- bare, unpassivated (110) InP, Mo atom (bonded to 6 F, and to P of the surface) of intact adsorbed MoF6, adsorption density 0.68 nm⁻²: r2SCAN ΔSCF on r2SCAN+rVV10 geometries (remark: not checked against measurements; less sure for a transition metal in a compound) Mo 3d5/2 CLS in the initial-state approximation, relative to Mo bonded to 6 F in an isolated MoF6 molecule -1.55 eV